Simulation summary

Within GFN1-xTB (tight binding), Pt8SeS7 in P1 is found to have an enthalpy of mixing ΔH_mix from the P42/m end members PtS and PtSe of 1.172 meV per atom.